According to r2SCAN, orthorhombic Nb6Pd5Au [Immm] has a volume-normalized absorption cross section of a small nanosphere in water (400–700 nm) of 16 μm²/μm³ and a volume-normalized absorption cross section of a small nanosphere in water (700–1350 nm) of 3.5 μm²/μm³.
At the r²SCAN+rVV10 level, SrY3Se4 [Cmmm] shows a volume-normalized absorption cross section of a small nanosphere in water (400–700 nm) of 38 μm²/μm³ and a volume-normalized absorption cross section of a small nanosphere in water (700–1350 nm) of 14 μm²/μm³.
At the r2SCAN level, ScZrGa6 [P4/mmm] shows a volume-normalized absorption cross section of a small nanosphere in water (400–700 nm) of 11 μm²/μm³ and a volume-normalized absorption cross section of a small nanosphere in water (700–1350 nm) of 4.7 μm²/μm³.
At the r2SCAN level, monoclinic Sr4Ir3C5 [C2/m] shows a volume-normalized absorption cross section of a small nanosphere in water (400–700 nm) of 17 μm²/μm³ and a volume-normalized absorption cross section of a small nanosphere in water (700–1350 nm) of 8.2 μm²/μm³.
At the r²SCAN+rVV10 level, rhombohedral Ba2PdCu [R3m] shows a volume-normalized absorption cross section of a small nanosphere in water (400–700 nm) of 26 μm²/μm³ and a volume-normalized absorption cross section of a small nanosphere in water (700–1350 nm) of 11 μm²/μm³.
According to r2SCAN, cubic YPd4Au3O12 [Im-3] has a volume-normalized absorption cross section of a small nanosphere in water (400–700 nm) of 17 μm²/μm³ and a volume-normalized absorption cross section of a small nanosphere in water (700–1350 nm) of 13 μm²/μm³.
At the r2SCAN level, tetragonal YCu4Al8 [I4/mmm] shows a volume-normalized absorption cross section of a small nanosphere in water (400–700 nm) of 8.8 μm²/μm³ and a volume-normalized absorption cross section of a small nanosphere in water (700–1350 nm) of 3.4 μm²/μm³.
According to r2SCAN, AlB2-type YB2 [P6/mmm] has a volume-normalized absorption cross section of a small nanosphere in water (400–700 nm) of 15 μm²/μm³ and a volume-normalized absorption cross section of a small nanosphere in water (700–1350 nm) of 14 μm²/μm³.